[r2SCAN meta-GGA] Al16Ir16H (No. 139), nonmagnetic calculation: atomic volume = 13.2 Å³ per atom
[r2SCAN+rVV10] Sc9Ba17Li9KGe12Si6 (No. 25): atomic volume = 27.9 Å³ per atom